First-principles data

With TASK on r2SCAN geometries, we obtain for Zr_Zn-doped Zn2SnO4 (P4122) at 6.25% site fraction, 1.5×10²¹ Zr/cm³ (periodically repeated neutral dopants, site with 6 O neighbors and point symmetry 2, r2SCAN lattice constants of the pristine host, no SOC) (remark: not checked against measurements; another form is close in energy, and other methods may prefer it) a band velocity at the Fermi surface normalized to the undoped band's (corrected for the dopant array's band folding) of 0.88, a Bloch character of the unfolded band at the Fermi energy of 86 %, a contribution of zirconium orbitals to the band on the Fermi surface (FS) of 6.3 % and a pre-doping band weight on the replaced atom at E_F of 0.7 %.
With TASK on r2SCAN+rVV10 geometries, we obtain for Br_Se-substituted γ-InSe (R3m) at an Br fraction of 2% on the Se site, 3.4×10²⁰ cm⁻³ (layered bulk, periodic neutral impurities, site with 3 In neighbors in the layer's upper half (z), cell held at the host r2SCAN+rVV10 lattice, point group 3m at the dopant, SOC neglected) (remark: not checked against measurements; another form is close in energy, and other methods may prefer it) a band velocity at the Fermi surface normalized to the undoped band's (corrected for the dopant array's band folding) of 0.94, a Bloch character of the unfolded band at the Fermi energy of 85 %, a contribution of bromine orbitals to the band on the Fermi surface (FS) of 3.0 % and a pre-doping band weight on the replaced atom at E_F of 0.7 %.
Calculations on rutile-phase GeO2 (space group P42/mnm) with 2.08% of the Ge atoms replaced by Sb (7.5×10²⁰ cm⁻³) (neutral dopants on a regular lattice, r2SCAN cell of the dopant-free crystal, SOC off) with LAK on r2SCAN geometries (remark: not checked against measurements) yield a band velocity at the Fermi surface normalized to the undoped band's (corrected for the dopant array's band folding) of 0.99, a Bloch character of the unfolded band at the Fermi energy of 95 %, a contribution of antimony orbitals to the band on the Fermi surface (FS) of 5.0 % and a pre-doping band weight on the replaced atom at E_F of 1.2 %.
With r2SCAN, we obtain for 4H-SiC (P63mc) with Zn on 2.78% of the C sites (1.3×10²¹ cm⁻³) (periodic array of neutral dopants, site beside 4 Si (hexagonal), at the undoped r2SCAN lattice, site symmetry 3m, no spin-orbit coupling) (remark: not checked against measurements; another form is close in energy, and other methods may prefer it) a relative valence-band velocity after folding correction, at a hole filling of one per dopant of 0.92, a percentage of spectral weight left in the unfolded valence band at the level reached if each dopant contributed one hole of 76 %, a Zn character of the VB at the one-hole-per-dopant Fermi level of 0.4 % and an undoped valence-band weight on the to-be-substituted atom at E_F for a hole density equal to the dopant density of 2.1 %.
With r2SCAN, we obtain for S-doped InN (P63mc, 1.39% of N sites substituted, 4.5×10²⁰ cm⁻³) (neutral dopants on a regular lattice, r2SCAN cell of the dopant-free crystal, SOC off) (remark: not checked against measurements) a band velocity at the Fermi surface normalized to the undoped band's (corrected for the dopant array's band folding) of 1, a Bloch character of the unfolded band at the Fermi energy of 99 %, a contribution of sulfur orbitals to the band on the Fermi surface (FS) of 0.5 % and a pre-doping band weight on the replaced atom at E_F of 0.8 %.
Calculations on β-Ga2O3 (C2/m) with Bi on 4.17% of the Ga sites (1.6×10²¹ cm⁻³) (periodic array of neutral dopants, site beside 6 O, at the undoped r2SCAN lattice, site symmetry m, no spin-orbit coupling) with LAK on r2SCAN geometries (remark: not checked against measurements) yield a folding-corrected conduction band slope dE/dk relative to the undoped band's, at the energy one electron per dopant would fill up to of 0.96, a spectral weight retained by the unfolded CB at the energy that one electron per dopant would fill it to of 86 %, a Bi-derived fraction of the conduction band (CB) at the nominal Fermi level for one electron per impurity of 2.2 % and a projected weight of the undoped conduction band on the atom to be replaced, at the level one electron per dopant would reach of 2.1 %.
Calculations on La-doped ZnO (P63mc, 1.39% of Zn sites substituted, 5.9×10²⁰ cm⁻³) (neutral dopants on a regular lattice, r2SCAN cell of the dopant-free crystal, SOC off) with r2SCAN (remark: not checked against measurements) yield a band velocity at the Fermi surface normalized to the undoped band's (corrected for the dopant array's band folding) of 0.99, a Bloch character of the unfolded band at the Fermi energy of 97 %, a contribution of lanthanum orbitals to the band on the Fermi surface (FS) of 0.6 % and a pre-doping band weight on the replaced atom at E_F of 0.6 %.
Calculations on bulk GaN (P63mc) in which boron occupies 6.25% of the gallium positions (impurity density 2.7×10²¹ cm⁻³) (neutral dopants on a regular lattice, r2SCAN cell of the dopant-free crystal, SOC off) with r2SCAN (remark: not checked against measurements) yield a folding-corrected conduction band slope dE/dk relative to the undoped band's, at the energy one electron per dopant would fill up to of 0.88, a spectral weight retained by the unfolded CB at the energy that one electron per dopant would fill it to of 77 %, a B-derived fraction of the conduction band (CB) at the nominal Fermi level for one electron per impurity of 4.8 % and a projected weight of the undoped conduction band on the atom to be replaced, at the level one electron per dopant would reach of 2.2 %.
With TASK on r2SCAN geometries, we obtain for Zn-site-doped InGaZnO4 (R3m, Ge/(Ge + Zn) = 4 at.%, N_Ge = 4.9×10²⁰ cm⁻³) (crystalline, Ga and Zn in distinct layers, ordered neutral dopants, lattice constants fixed at pristine r2SCAN values, SOC neglected) (remark: not checked against measurements) a band velocity at the Fermi surface normalized to the undoped band's (corrected for the dopant array's band folding) of 1.07, a Bloch character of the unfolded band at the Fermi energy of 95 %, a contribution of germanium orbitals to the band on the Fermi surface (FS) of 1.1 % and a pre-doping band weight on the replaced atom at E_F of 0.3 %.
Calculations on GaAs (F-43m) with B on 3.12% of the Ga sites (6.9×10²⁰ cm⁻³) (periodic array of neutral dopants, at the undoped r2SCAN lattice, no spin-orbit coupling) with r2SCAN (remark: not checked against measurements) yield a folding-corrected conduction band slope dE/dk relative to the undoped band's, at the energy one electron per dopant would fill up to of 0.98, a spectral weight retained by the unfolded CB at the energy that one electron per dopant would fill it to of 85 %, a B-derived fraction of the conduction band (CB) at the nominal Fermi level for one electron per impurity of 3.9 % and a projected weight of the undoped conduction band on the atom to be replaced, at the level one electron per dopant would reach of 1.9 %.
With LAK on r2SCAN geometries, we obtain for Tl-doped SiGe (F-43m, 3.7×10²⁰ cm⁻³, 1.56% of Si sites substituted) (ordered alloy, periodically repeated neutral dopants, lattice constants fixed at the undoped r2SCAN values, no SOC) (remark: not checked against measurements; the mass is rough, as the band is strongly mixed) a band velocity at the Fermi surface normalized to the undoped band's (corrected for the dopant array's band folding) of 0.86.
With LAK on r2SCAN geometries, we obtain for Zn-substituted InAlP2 (P-4m2, 6.25% of Al atoms replaced, dopant density 6.8×10²⁰ cm⁻³) (ordered alloy, periodically repeated neutral dopants, lattice constants fixed at the undoped r2SCAN values, no SOC) (remark: not checked against measurements) a band velocity at the Fermi surface normalized to the undoped band's (corrected for the dopant array's band folding) of 0.96, a Bloch character of the unfolded band at the Fermi energy of 86 %, a contribution of zinc orbitals to the band on the Fermi surface (FS) of 3.1 % and a pre-doping band weight on the replaced atom at E_F of 0.3 %.
With HSE06 on r2SCAN geometries, we obtain for GaP (F-43m) with Tl on 3.12% of the Ga sites (7.7×10²⁰ cm⁻³) (periodic array of neutral dopants, at the undoped r2SCAN lattice, no spin-orbit coupling) (remark: not checked against measurements) a folding-corrected conduction band slope dE/dk relative to the undoped band's, at the energy one electron per dopant would fill up to of 0.99, a spectral weight retained by the unfolded CB at the energy that one electron per dopant would fill it to of 96 %, a Tl-derived fraction of the conduction band (CB) at the nominal Fermi level for one electron per impurity of 2.8 % and a projected weight of the undoped conduction band on the atom to be replaced, at the level one electron per dopant would reach of 1.9 %.
With LAK on r2SCAN geometries, we obtain for BAs (F-43m) with Sn on 3.12% of the B sites (1.1×10²¹ cm⁻³) (periodic array of neutral dopants, at the undoped r2SCAN lattice, no spin-orbit coupling) (remark: not checked against measurements) a band velocity at the Fermi surface normalized to the undoped band's (corrected for the dopant array's band folding) of 0.96, a Bloch character of the unfolded band at the Fermi energy of 80 %, a contribution of tin orbitals to the band on the Fermi surface (FS) of 7.6 % and a pre-doping band weight on the replaced atom at E_F of 1.4 %.
Calculations on 2H-MoSe2 (space group P63/mmc) doped with 2.0×10²¹ cm⁻³ tellurium occupying 6.25% of the selenium sites (bulk layered host at its undoped r2SCAN+rVV10 lattice constants, regularly spaced neutral dopants, without spin-orbit effects) with r2SCAN on r2SCAN+rVV10 geometries (remark: not checked against measurements) yield a folding-corrected conduction band slope dE/dk relative to the undoped band's, at the energy one electron per dopant would fill up to of 1.01, a spectral weight retained by the unfolded CB at the energy that one electron per dopant would fill it to of 97 %, a Te-derived fraction of the conduction band (CB) at the nominal Fermi level for one electron per impurity of 1.9 % and a projected weight of the undoped conduction band on the atom to be replaced, at the level one electron per dopant would reach of 1.0 %.
With TASK on r2SCAN geometries, we obtain for I-doped ZnTe (F-43m, 5.6×10²⁰ cm⁻³, 3.12% of Te sites substituted) (periodic impurity array (q = 0), undoped r2SCAN+rVV10 latt. params., w/o SOC) (remark: not checked against measurements) a band velocity at the Fermi surface normalized to the undoped band's (corrected for the dopant array's band folding) of 0.97, a Bloch character of the unfolded band at the Fermi energy of 96 %, a contribution of iodine orbitals to the band on the Fermi surface (FS) of 2.5 % and a pre-doping band weight on the replaced atom at E_F of 1.4 %.
Calculations on GaP:Cd (F-43m, [Cd] = 1.5×10²¹ cm⁻³, 6.25% of the Ga sublattice) (neutral dopants on a regular lattice, r2SCAN cell of the dopant-free crystal, SOC off) with HSE06 on r2SCAN geometries (remark: not checked against measurements) yield a band velocity at the Fermi surface normalized to the undoped band's (corrected for the dopant array's band folding) of 0.96, a Bloch character of the unfolded band at the Fermi energy of 75 %, a contribution of cadmium orbitals to the band on the Fermi surface (FS) of 6.0 % and a pre-doping band weight on the replaced atom at E_F of 1.8 %.
Calculations on MgZnO2 (Pmc21) with 12.5% of the Mg sites occupied by Ce (2.6×10²¹ cm⁻³) (ordered alloy, periodically repeated neutral dopants, lattice constants fixed at the undoped r2SCAN values, no SOC) with r2SCAN (remark: not checked against measurements; the mass is rough, as the band is strongly mixed) yield a band velocity at the Fermi surface normalized to the undoped band's (corrected for the dopant array's band folding) of 0.85.